the first transition state in the aqueous oxidation of the Ge-Sn bond of Ge(OH)3-SnH3 (a cluster model of GeSn) by HO2⁻ (3 further explicit waters, etchant at 1 mol/L, multistep oxidation; at this point: Ge-O forms) was studied in ωB97M-V/SMD//B3LYP-D4, where its Ge-Sn Wiberg bond order (bond to the leaving group) equals 0.87, its intrinsic atomic orbital charge on the central Ge equals 1.24 e, its intrinsic atomic orbital charge on the leaving Sn equals 0.53 e and its Ge-O Wiberg bond order (forming bond) equals 0.18.
the first transition state of Ge-Sn bond breaking in the aqueous etching of GeSn by HF (modeled with the Ge(OH)₃-SnH₃ cluster) (3 further explicit waters, etchant at 1 mol/L, associative path; at this point: Ge-F forms) was studied in ωB97M-V/SMD//B3LYP-D4, where its Ge-Sn Wiberg bond order (bond to the leaving group) equals 0.87, its intrinsic atomic orbital charge on the central Ge equals 1.25 e, its intrinsic atomic orbital charge on the leaving Sn equals 0.60 e and its Ge-F Wiberg bond order (forming bond) equals 0.13.